First-principles data

Within SOGGA, the (112̄0) facet of Hf₂CSb [R3̄m, rhombohedral] (6.8 Å film) is found to have a density of states within about 0.2 eV of the Fermi level of 0.502 states/eV per atom. The (11-20) surface of SrLaPd2As2 [P-3m1] (4.3 Å film) was studied in DFT (r2SCAN), where its density of states within about 0.2 eV of the Fermi level equals 1.159 states/eV per atom. The (112̄0) facet of V₂NAs [P6₃/mmc, hexagonal] (6.1 Å film) was studied in hybrid DFT (HSE06), where its density of states within about 0.2 eV of the Fermi level equals 0.406 states/eV per atom. The (110) surface of NbPt2 [I4/mmm] (4.8 Å film) was studied in DFT-PBEsol, where its density of states within about 0.2 eV of the Fermi level equals 0.763 states/eV per atom. Within DFT (r2SCAN), the (112̄0) facet of PtCuAl₃ [P3m1, trigonal] (6.3 Å film) is found to have a density of states within about 0.2 eV of the Fermi level of 0.312 states/eV per atom. The (1 0 0) facet of TiCuGeSi [P4/nmm, tetragonal] (9.0 Å film) was studied in vdW-DF3-opt2, where its density of states within about 0.2 eV of the Fermi level equals 0.688 states/eV per atom. Within DFT-PBEsol, the (0 0 1) facet of Zr₂BN [Cmcm, orthorhombic] (6.4 Å film) is found to have a density of states within about 0.2 eV of the Fermi level of 0.500 states/eV per atom. The (11-20) surface of BaAgZn2 [R-3m] (4.5 Å film) was studied in optB88-vdW, where its density of states within about 0.2 eV of the Fermi level equals 0.741 states/eV per atom. Within DFT (LDA), the (1 1 1) facet of Rb₂TaCl₆ [Fm3̄m, cubic] (11.5 Å film) is found to have a density of states within about 0.2 eV of the Fermi level of 1.128 states/eV per atom. Within DFT (r2SCAN), the (112̄0) facet of PdWP₂ [P6₃/mmc, hexagonal] (8.5 Å film) is found to have a density of states within about 0.2 eV of the Fermi level of 0.444 states/eV per atom. Within HISS, the (1 0 0) facet of Co₂Ni₃Al₂ [C2/m, monoclinic] (7.5 Å film) is found to have a density of states within about 0.2 eV of the Fermi level of 0.270 states/eV per atom and a spin polarisation near the Fermi level of -0.51 %. The (0 0 1) facet of YPo [Fm3̄m, cubic] (12.5 Å film) was studied in r2SCAN+rVV10, where its density of states within about 0.2 eV of the Fermi level equals 0.625 states/eV per atom. The (1 1 0) facet of Ru₂ZnAl₃ [P4/mmm, tetragonal] (8.8 Å film) was studied in hybrid DFT (HSE06), where its density of states within about 0.2 eV of the Fermi level equals 0.241 states/eV per atom. Within DFT-PBEsol, the (100) surface of Ru2CoNiAl4 [I4/mmm] (8.3 Å film) is found to have a density of states within about 0.2 eV of the Fermi level of 0.765 states/eV per atom. The (1 1 0) facet of Y₃PdCu₂ [P4/mmm, tetragonal] (4.9 Å film) was studied in DFT-PBEsol, where its density of states within about 0.2 eV of the Fermi level equals 0.928 states/eV per atom. Within hybrid DFT (HSE06), the (1 0 0) facet of Ti₄NbN₄ [I4/m, tetragonal] (10.0 Å film) is found to have a density of states within about 0.2 eV of the Fermi level of 0.339 states/eV per atom. The (1 0 0) facet of TiTaSb [I4/mmm, tetragonal] (8.0 Å film) was studied in hybrid DFT (HSE06), where its density of states within about 0.2 eV of the Fermi level equals 0.479 states/eV per atom. Within DFT (r2SCAN), Nb₄Rh [R3̄m, rhombohedral] is found to have a density of states within about 0.2 eV of the Fermi level of 0.785 states/eV per atom. Within DFT-PBEsol, the (1 0 0) facet of FeCo₅Zn₂ [I4/mmm, tetragonal] (9.8 Å film) is found to have a density of states within about 0.2 eV of the Fermi level of 0.962 states/eV per atom, a spin polarisation near the Fermi level of -58.26 % and a largest spin moment on one atom of 2.814 μB. Ta₈Ni [I4/mmm, tetragonal] was studied in WC, where its density of states within about 0.2 eV of the Fermi level equals 0.868 states/eV per atom. Within DFT (r2SCAN), Nb₆VPd [I4/mmm, tetragonal] is found to have a density of states within about 0.2 eV of the Fermi level of 0.904 states/eV per atom. Within DFT-PBEsol, the (1 1 0) facet of SrCa₂Ga [P4/mmm, tetragonal] (7.9 Å film) is found to have a density of states within about 0.2 eV of the Fermi level of 0.959 states/eV per atom. Within hybrid DFT (HSE06), the (1 1 0) facet of Y₂RuCo [Fm3̄m, cubic] (11.8 Å film) is found to have a density of states within about 0.2 eV of the Fermi level of 0.472 states/eV per atom, a spin polarisation near the Fermi level of -19.79 % and a largest spin moment on one atom of 1.812 μB. The (0 0 1) facet of HfZrSn [P4/nmm, tetragonal] (7.9 Å film) was studied in DFT-PBEsol, where its density of states within about 0.2 eV of the Fermi level equals 0.698 states/eV per atom. In the lab, Mn3Ir (phase not stated) shows an ordered moment of 2.6 μB (for Mn). Within rev-vdW-DF2, Mn₃Ir [Pm3̄m, cubic] is found to have a density of states within about 0.2 eV of the Fermi level of 1.448 states/eV per atom, a spin polarisation near the Fermi level of 7.27 % and a largest spin moment on one atom of 0.258 μB. Within DFT-PBEsol, the (110) surface of MgAg2TeSe4 [Imma] (11.1 Å film) is found to have a density of states within about 0.2 eV of the Fermi level of 0.439 states/eV per atom. The (0 0 1) facet of Ti₂NbPd₈ [C2/m, monoclinic] (12.0 Å film) was studied in DFT-PBEsol, where its density of states within about 0.2 eV of the Fermi level equals 0.605 states/eV per atom. The (1 1 0) facet of Heusler MnPd₂In (6.7 Å film) was studied in DFT (r2SCAN), where its density of states within about 0.2 eV of the Fermi level equals 0.513 states/eV per atom and its largest spin moment on one atom equals 4.464 μB. The (1 0 0) facet of TaVWSi₆ [Fmm2, orthorhombic] (9.1 Å film) was studied in DFT-PBEsol, where its density of states within about 0.2 eV of the Fermi level equals 0.631 states/eV per atom. Within r2SCAN+D3(BJ), a two-dimensional (2D) nanosheet of NbMoS₄ [Pmmn, orthorhombic] (2 layers) is found to have a density of states within about 0.2 eV of the Fermi level of 0.433 states/eV per atom. The (100) surface of YCoRuGe2 [I-4m2] (4.0 Å film) was studied in rev-vdW-DF2, where its density of states within about 0.2 eV of the Fermi level equals 0.931 states/eV per atom and its spin polarisation near the Fermi level equals -29.99 %. The (1 1 0) facet of MgRuGa [I4mm, tetragonal] (11.2 Å film) was studied in DFT (r2SCAN), where its density of states within about 0.2 eV of the Fermi level equals 0.545 states/eV per atom.